PBE run on MoRu2 (Fd-3m) finished: calculated density = 11.03 g/cm3, mean nearest-neighbor separation = 2.658 Å, length of lattice vector a = 7.108 Å, average nearest-neighbor distance at the 16-coordinate Mo site = 2.980 Å
PBE+D3(BJ) run on BiSbS2I2 (Pmn2_1), uniaxially strained by +1.5% along [100], zero transverse strain finished: mean nearest-neighbor separation = 2.770 Å, minimum distance from Bi to its nearest neighbors = 2.639 Å, first-shell Bi bond distance (max.) = 2.780 Å
PBE+D3(BJ) run on Au9InSnSb (P4mm) (remark: doubtful: it includes the strain energy of another functional's geometry) finished: ΔE_f = -0.01 eV per atom
vdW-DF run on GaAl2P2Sb (Imm2) finished: ΔE_f = -0.50 eV per atom
PBE run on Mg3CdZn4O8 (Pm) finished: average volume per atom = 12.8 Å3/atom
r²SCAN run on quartz-type BPO4 (P3121) finished: calculated smallest valence-to-conduction band gap at the same k-point = 8.054 eV
PBE+D3(BJ) run on CaMg2Bi2 (P-3m1), +1% equibiaxial strain in (0001), other strain components zero (remark: without LO-TO splitting) finished: highest optical phonon frequency at Γ = 236 cm-1
r²SCAN run on Nb3Si (Pm-3m) (remark: doubtful: the k-mesh, or the interpolation on it, may be too coarse) finished: density of states within about 0.2 eV of the Fermi energy = 0.877 states/eV per atom, average band velocity magnitude at E_F = 3.101 10⁵ m/s
PBE+D3(BJ) run on Mo4SSe7 (P3m1) finished: orientationally averaged effective hole mass (harmonic average) = 1.071 m₀
r²SCAN run on Li3Fe4SnO8 (P-1) finished: largest atomic spin magnetic moment = 3.900 μ_B
PET-OMAD-S (machine-learned potential) run on In6PAs5 (P3m1) finished: lowest zone-center optical phonon frequency (negative if imaginary) = 27.93 cm-1
PET-OMAD-S+D3(BJ) (machine-learned potential) run on WMoSe4 (Pmmn), under uniaxial strain of -1.5% in the [001] direction finished: lowest zone-center optical phonon frequency (negative if imaginary) = 30.34 cm-1